bare GaAs(110) surface, surface As atom (bonded to 3 Ga, and to Ti of the adsorbate; 0.2 Å below the adsorbate-free surface's top heavy atom) beside intact adsorbed Ti(NMe2)4, coverage 0.74 × 10¹⁴ cm⁻² by HSE06 ΔSCF on r²SCAN+rVV10 geometries (remark: its lab check passed, but had no case like this; its calibration, in a metal, may not carry over) => core-level As 3d5/2 binding energy (from the vacuum level of the adsorbate-free surface, calibrated to one measured line) 45.26 eV